Computed values

Compound  Symmetry  Functional  Remark  Result
orthorhombic LiZn(CO3)(OH)  Pmn2_1  r2SCAN  signs depend on the cell's orientation  piezoelectric strain coefficient (d15) -8.3 pC/N; piezoelectric strain coefficient (d24) -10.4 pC/N; piezoelectric strain coefficient (d31) 3.3 pC/N; piezoelectric strain coefficient (d32) -6.6 pC/N; piezoelectric strain coefficient (d33) 0.7 pC/N
triclinic BaCu2SiSeS3  P1  r2SCAN  signs depend on the cell's orientation  piezoelectric strain coefficient (d21) 4.9 pC/N; piezoelectric strain coefficient (d22) -1.8 pC/N; piezoelectric strain coefficient (d23) 0.3 pC/N; piezoelectric strain coefficient (d24) -20.5 pC/N; piezoelectric strain coefficient (d25) 26.6 pC/N; piezoelectric strain coefficient (d26) -2.5 pC/N
cubic AlN  F-43m  r2SCAN  signs depend on the cell's orientation  piezoelectric strain coefficient (d14) 2.6 pC/N
orthorhombic La4As2O3S6  Iba2  r2SCAN  signs depend on the cell's orientation  piezoelectric strain coefficient (d15) 6.6 pC/N; piezoelectric strain coefficient (d24) 0.8 pC/N; piezoelectric strain coefficient (d31) 0.0 pC/N; piezoelectric strain coefficient (d32) 2.2 pC/N; piezoelectric strain coefficient (d33) -0.6 pC/N
orthorhombic YAl2N3  Cmc2_1  r2SCAN  signs depend on the cell's orientation  piezoelectric strain coefficient (d15) 6.1 pC/N; piezoelectric strain coefficient (d24) 3.6 pC/N; piezoelectric strain coefficient (d31) 4.7 pC/N; piezoelectric strain coefficient (d32) 4.0 pC/N; piezoelectric strain coefficient (d33) -8.8 pC/N
hexagonal MnInO3  P6_3cm  r2SCAN+U and HSE06  signs depend on the cell's orientation  piezoelectric strain coefficient (d15) 1.4 pC/N; piezoelectric strain coefficient (d31) 1.3 pC/N; piezoelectric strain coefficient (d33) -2.8 pC/N
CuAu2PS4  P1  r2SCAN  signs depend on the cell's orientation  piezoelectric strain coefficient (d21) 4.9 pC/N; piezoelectric strain coefficient (d22) 7.8 pC/N; piezoelectric strain coefficient (d23) -1.7 pC/N; piezoelectric strain coefficient (d24) 5.1 pC/N; piezoelectric strain coefficient (d25) -0.1 pC/N; piezoelectric strain coefficient (d26) -8.4 pC/N
Nowotny–Juza LiMgAs  -  r2SCAN  signs depend on the cell's orientation  piezoelectric strain coefficient (d14) -2.1 pC/N
Ru2SeS3  P21  r2SCAN  signs depend on the cell's orientation  piezoelectric strain coefficient (d14) 0.1 pC/N; piezoelectric strain coefficient (d16) 0.5 pC/N; piezoelectric strain coefficient (d21) 0.0 pC/N; piezoelectric strain coefficient (d22) -0.3 pC/N; piezoelectric strain coefficient (d23) 0.1 pC/N; piezoelectric strain coefficient (d25) 0.2 pC/N
triclinic In4Sn3O12  P1  r2SCAN  signs depend on the cell's orientation  piezoelectric strain coefficient (d31) -0.1 pC/N; piezoelectric strain coefficient (d32) 1.3 pC/N; piezoelectric strain coefficient (d33) -1.9 pC/N; piezoelectric strain coefficient (d34) 2.4 pC/N; piezoelectric strain coefficient (d35) 3.7 pC/N; piezoelectric strain coefficient (d36) 0.7 pC/N
Cu8Fe2O5(PO4)4  C2  r2SCAN+U and HSE06  signs depend on the cell's orientation  piezoelectric strain coefficient (d14) -2.8 pC/N; piezoelectric strain coefficient (d16) -1.5 pC/N; piezoelectric strain coefficient (d21) -0.5 pC/N; piezoelectric strain coefficient (d22) -0.9 pC/N; piezoelectric strain coefficient (d23) 0.5 pC/N; piezoelectric strain coefficient (d25) -1.4 pC/N
tetragonal MgGa2S4  I-4  r2SCAN  signs depend on the cell's orientation  piezoelectric strain coefficient (d14) -4.2 pC/N; piezoelectric strain coefficient (d15) -0.5 pC/N; piezoelectric strain coefficient (d31) -2.0 pC/N; piezoelectric strain coefficient (d36) -9.0 pC/N
cubic RhAsSe  P2_13  r2SCAN  signs depend on the cell's orientation  piezoelectric strain coefficient (d14) 2.1 pC/N
orthorhombic Ca5Zr3F22  P2_12_12  r2SCAN  signs depend on the cell's orientation  piezoelectric strain coefficient (d14) -0.7 pC/N; piezoelectric strain coefficient (d25) 3.6 pC/N; piezoelectric strain coefficient (d36) 0.5 pC/N
CuZn2AlS4  I-42m  r2SCAN  signs depend on the cell's orientation  piezoelectric strain coefficient (d14) -3.1 pC/N; piezoelectric strain coefficient (d36) -2.6 pC/N
monoclinic BiGeF7  P2_1  r2SCAN  signs depend on the cell's orientation  piezoelectric strain coefficient (d14) -1.3 pC/N; piezoelectric strain coefficient (d16) -5.0 pC/N; piezoelectric strain coefficient (d21) -1.2 pC/N; piezoelectric strain coefficient (d22) -5.9 pC/N; piezoelectric strain coefficient (d23) 0.3 pC/N; piezoelectric strain coefficient (d25) -4.1 pC/N
orthorhombic PdGeS  Pca2_1  r2SCAN  signs depend on the cell's orientation  piezoelectric strain coefficient (d15) 5.2 pC/N; piezoelectric strain coefficient (d24) 3.2 pC/N; piezoelectric strain coefficient (d31) 3.1 pC/N; piezoelectric strain coefficient (d32) -0.8 pC/N; piezoelectric strain coefficient (d33) -1.3 pC/N
tetragonal Gd2Ge2O7  P4_12_12  r2SCAN and HSE06  signs depend on the cell's orientation  piezoelectric strain coefficient (d14) -1.9 pC/N
triclinic MgGaAlTe3Se  P1  r2SCAN+rVV10 and r2SCAN  signs depend on the cell's orientation  piezoelectric strain coefficient (d21) 1.2 pC/N; piezoelectric strain coefficient (d22) -1.3 pC/N; piezoelectric strain coefficient (d23) 0.0 pC/N; piezoelectric strain coefficient (d24) 0.8 pC/N; piezoelectric strain coefficient (d25) 3.4 pC/N; piezoelectric strain coefficient (d26) -0.1 pC/N
sulvanite-type Cu3VTe4  -  r2SCAN+rVV10 and r2SCAN  signs depend on the cell's orientation  piezoelectric strain coefficient (d14) -5.9 pC/N
monoclinic Al2Te3  Cc  r2SCAN+rVV10 and r2SCAN  signs depend on the cell's orientation  piezoelectric strain coefficient (d31) -0.7 pC/N; piezoelectric strain coefficient (d32) -0.4 pC/N; piezoelectric strain coefficient (d33) -0.2 pC/N; piezoelectric strain coefficient (d35) 0.3 pC/N
hexagonal BaCl2  -  r2SCAN+rVV10 and r2SCAN  signs depend on the cell's orientation  piezoelectric strain coefficient (d11) -12.8 pC/N
ferrielectric CuInP2S6  -  r2SCAN+rVV10 and r2SCAN  signs depend on the cell's orientation  piezoelectric strain coefficient (d11) 1.8 pC/N; piezoelectric strain coefficient (d12) -1.9 pC/N; piezoelectric strain coefficient (d13) 1.5 pC/N; piezoelectric strain coefficient (d15) 8.3 pC/N; piezoelectric strain coefficient (d24) 6.3 pC/N; piezoelectric strain coefficient (d26) -3.9 pC/N
monoclinic KPrP4O12  P2_1  r2SCAN  signs depend on the cell's orientation  piezoelectric strain coefficient (d14) -3.8 pC/N; piezoelectric strain coefficient (d16) 0.6 pC/N; piezoelectric strain coefficient (d21) -1.9 pC/N; piezoelectric strain coefficient (d22) -4.4 pC/N; piezoelectric strain coefficient (d23) 2.3 pC/N; piezoelectric strain coefficient (d25) -3.5 pC/N
cubic RhSbS  P2_13  r2SCAN  signs depend on the cell's orientation  piezoelectric strain coefficient (d14) -1.6 pC/N
Ca2La2MgTi3O12  P1  r2SCAN  signs depend on the cell's orientation  piezoelectric strain coefficient (d21) 1.3 pC/N; piezoelectric strain coefficient (d22) -0.5 pC/N; piezoelectric strain coefficient (d23) -0.7 pC/N; piezoelectric strain coefficient (d24) -4.8 pC/N; piezoelectric strain coefficient (d25) 9.8 pC/N; piezoelectric strain coefficient (d26) 30.7 pC/N
rhombohedral LaAl3(BO3)4  R32  r2SCAN  signs depend on the cell's orientation  piezoelectric strain coefficient (d11) 5.9 pC/N; piezoelectric strain coefficient (d14) -7.3 pC/N
triclinic ZrTi2O6  P1  r2SCAN  signs depend on the cell's orientation  piezoelectric strain coefficient (d11) 1.0 pC/N; piezoelectric strain coefficient (d12) -3.8 pC/N; piezoelectric strain coefficient (d13) -1.1 pC/N; piezoelectric strain coefficient (d14) 2.0 pC/N; piezoelectric strain coefficient (d15) 0.6 pC/N; piezoelectric strain coefficient (d16) -1.0 pC/N
cinnabar-type HgSe  P3_221  r2SCAN+rVV10 and r2SCAN  signs depend on the cell's orientation  piezoelectric strain coefficient (d11) 29.0 pC/N; piezoelectric strain coefficient (d14) -53.3 pC/N
tetragonal TiGeO4  I-4m2  r2SCAN  signs depend on the cell's orientation  piezoelectric strain coefficient (d15) -2.3 pC/N; piezoelectric strain coefficient (d31) -2.8 pC/N
monoclinic ZnBeTe2  Cm  r2SCAN+rVV10 and r2SCAN  signs depend on the cell's orientation  piezoelectric strain coefficient (d11) 1.0 pC/N; piezoelectric strain coefficient (d12) -0.5 pC/N; piezoelectric strain coefficient (d13) 0.2 pC/N; piezoelectric strain coefficient (d15) 2.6 pC/N; piezoelectric strain coefficient (d24) -0.1 pC/N; piezoelectric strain coefficient (d26) -1.6 pC/N
Cu2HgSiSeS3  Cm  r2SCAN  signs depend on the cell's orientation  piezoelectric strain coefficient (d11) -0.1 pC/N; piezoelectric strain coefficient (d12) 0.0 pC/N; piezoelectric strain coefficient (d13) -0.2 pC/N; piezoelectric strain coefficient (d15) 13.2 pC/N; piezoelectric strain coefficient (d24) -16.4 pC/N; piezoelectric strain coefficient (d26) -0.3 pC/N